compound & space group & case & method & calculated E$_{gap}$ [eV] & experiment \\
\hline
SrPbZn2Cl8 & I-4 & on the lattice of SrCaZn2Cl8 & DD-r2SCANH & 6.72 & - \\
Al3B5Sb5As3 & P3m1 & - & HSE06 & 0.00 & - \\
Br (elemental bromine) & C2/m, no. 12 & - & DD-PBE0 & 1.54 & - \\
Cs$_{2}$SiF$_{6}$ (cesium silicofluoride) & Fm$\bar{3}$m, no. 225 & - & PBE0@PBE & 10.27 & - \\
L12 TiRh$_{3}$ & - & +5.4% shear deformation between [110] and [001] & HSE06 & 0.00 & unstrained TiRh3 (Pm-3m): band gap = 0 eV (a metal, no gap) \\
Al5 Pt2 Rh3 & P4/mmm, no. 123 & - & mBEEF & 0.00 & - \\
CoPSe (cobalt phosphoselenide) & P2$_{1}$/c, no. 14 & at 6 GPa & HSEsol & 0.86 & - \\
Ge4TeF6 & R3 & - & vdW-DF-C09 & 1.39 & - \\
Mo1 Se6 V2 & P$\bar{6}$m2, no. 187 & - & HSE06 & 0.40 & - \\
CH$_{7}$P$_{7}$O$_{4}$ & Pc, no. 7 & - & rev-vdW-DF2 & 1.17 & - \\
Co2PdGeSi2 & P4/mmm & - & MS-PBEl & 0.00 & - \\
Ge1 Mg2 S4 & P$\bar{3}$m1, no. 164 & with the lattice vectors of Mg$_{2}$SiS$_{4}$ & HSE06 & 2.86 & - \\